Simulation summary

r2SCAN+rVV10 with PBEsol's Born charges and ε∞ run on rutile TiO₂ with 2 Ti replaced by Lu and 1 oxygen vacancy in a supercell of 8 formula units, Imm2 symmetry, lowest in energy of the configurations tested, zero-stress cell, axes as in ideal rutile (a ≤ b), single domain at constant strain and 0 K (remark: this method missed its lab check; undoped rutile TiO2 comes out much too soft) finished: large-signal permittivity along c over ±1 MV/cm = 38.3, polarization change ΔP along c under an applied field of 1 MV/cm = 3.30 μC/cm2, stored energy density U under an electric field of 1 MV/cm along c = 1.64 J/cm³